{"formula": "CuPdO2", "sg": "Pmna, #53", "xc": "r²SCAN", "constant-volume specific heat (Cv, 298 K) [J/(g K)]": 0.381}
{"formula": "In5S5Br", "sg": "Pmn2_1, #31", "xc": "r²SCAN", "high-frequency dielectric constant": 7.42, "ε_ion": 18.4, "n": 2.72, "optical anisotropy Δn": 0.093, "normal-incidence reflectivity from ε_∞": 0.214, "α_el [Å³ per formula unit]": 44.5}